{"compound": "monoclinic HfZr2S2Se2Te2", "space_group": "C2", "method": "HSE06", "calculated electronic band gap [eV]": 0.74}